| Compound | Space group | Functional | Electron-phonon resistivity at 300 K [μΩ-cm] | experiment |
|---|---|---|---|---|
| CaIn2Pd3 | P6mm, hexagonal | r2SCAN | 8.7 | - |
| NNb | P-62m, hexagonal | PBEsol | 15.6 | NNb (phase not stated): resistivity = 78 μΩ cm |
| ordered Ta0.5Nb0.5C | P6_3/mmc, hexagonal | PBEsol | 31.6 | - |
| HHgRhSr | P-6m2, hexagonal | PBEsol | 9.8 | - |
| Nb3N4 | Amm2 | PBEsol | 60.4 | - |
| CNb2Zn | P6_3/mmc, hexagonal | PBEsol | 50.6 | - |
| N2ScZr | P4/mmm, tetragonal | r2SCAN | 10.7 | - |
| LaNi2ZnAl4 | Immm | r2SCAN | 14.5 | - |
| N3SSc4 | C2/m, monoclinic | r2SCAN | 19.0 | - |
| BePt2Si3 | P-4m2, tetragonal | r2SCAN | 23.0 | - |
| Sr2IrH6 | Fm-3m | r2SCAN | 21.4 | - |
| Co2P2Rb | I4/mmm, tetragonal | PBEsol | 18.4 | - |